Simulation summary

| Formula | Space group | System | Functional | Remark | Maximum zone-center phonon frequency (no LO-TO splitting) [cm^-1] |
|---|---|---|---|---|---|
| Ag7Cu | C2/m, monoclinic | - | GFN1-xTB (tight binding) | without LO-TO splitting | 167 |
| NaCuS | P63/mmc | - | PET-MAD-S 1.6 (machine-learned potential) | without LO-TO splitting | 288 |
| Rb2TeCl4I2 | I4/m, tetragonal | - | DFT-PBEsol | without LO-TO splitting | 259 |
| Ag2Zn5Al | I4/mmm, tetragonal | I4/mmm symmetry prior to optimization | SevenNet-0 (machine-learned potential) | without LO-TO splitting | 204 |
| Fe5RhPt2 | P3m1 | - | MACE-MPA-0 (machine-learned potential) | without LO-TO splitting | 222 |
| CrMoS4Cl | P4/nmm, tetragonal | - | r²SCAN+rVV10 | without LO-TO splitting | 500 |
| Ag4NpO5 | I4/m, tetragonal | - | SevenNet-0 (machine-learned potential) | without LO-TO splitting | 519 |
| WNbPt2 | Cmmm, orthorhombic | - | BLYP | without LO-TO splitting | 180 |